Simulation summary

An Ag_{i} center in monoclinic hafnium dioxide in P21/c (overall spin moment 1 μB when the defect charge is +2, 0 μB when it is +1) was studied in r2SCAN meta-GGA (remark: the host also self-traps holes; such energies were too low in their lab check), where its optical ionization energy (vertical) for hole detrapping from charge +2 equals 2.28 eV.